First-principles data

Task: estimate the DFT-r2SCAN result for ordered AlP0.25Sb0.75 (I-42m) (lattice fixed to that of Al4AsSb3).
Answer: calculated smallest direct gap 1.417 eV

Q: What does DFT-HSE06 give for GeSiC2 (R3m) (+2.4% shear strain between [1-100] and [0001])?
A: The calculated smallest direct gap is 2.646 eV.

Q: What does r2SCAN+D3(BJ)-ATM give for CaTe4Zn3 (Pm)?
A: The calculated smallest direct gap is 1.512 eV.

Task: estimate the HSE06+D3(BJ) result for CuC2NH2Br (P-1) ((010) biaxial strain, ε = -1.2%).
Answer: calculated smallest direct gap 2.476 eV

Task: estimate the mBJ result for Na2CuNbS4 (I-42m).
Answer: calculated smallest direct gap 1.231 eV

Q: What does DD-r2SCANH+SOC give for ordered Al0.5Ga0.5VO4 (Cm)?
A: The calculated smallest direct gap is 4.431 eV.

Task: estimate the HISS result for Al2Se5 (I4/m).
Answer: calculated smallest direct gap 2.833 eV

Task: estimate the DFT-HSE06 result for F6LaPbRb (P3) (lattice fixed to that of CsLaPbF6).
Answer: calculated smallest direct gap 6.526 eV

In the lab, GaAs (F-43m) shows a band gap of 1.35 eV (direct).
Q: What does DFT-HSE06 give for wurtzite gallium(III) arsenide (P63mc)?
A: The calculated smallest direct gap is 1.283 eV.

Task: estimate the r2SCANh result for BeHg4Se5 (I-4).
Answer: calculated smallest direct gap 0.618 eV

Task: estimate the HSEsol result for ReAlSn (I4mm).
Answer: calculated smallest direct gap 1.490 eV

Q: What does OFR2 give for AlInN3Sc (P3m1) ((0001) biaxial strain, ε = -1%)?
A: The calculated smallest direct gap is 2.303 eV.

Q: What does DFT-r2SCAN give for AuBrRb2 (R-3m) (lattice fixed to that of Rb2AuCl)?
A: The calculated smallest direct gap is 3.359 eV.

Q: What does vdW-DF-cx give for barium yttrium oxide (BaY2O4) (Fd-3m) ((110) biaxial strain, ε = +0.75%)?
A: The calculated smallest direct gap is 3.760 eV.

Task: estimate the r2SCANh result for ordered In0.2Al0.8As0.8Sb0.2 (R3m).
Answer: calculated smallest direct gap 1.561 eV

Task: estimate the AM05 result for HgMg3Te4 (Amm2) (+2% uniaxial strain along [001], other dimensions held).
Answer: calculated smallest direct gap 0.837 eV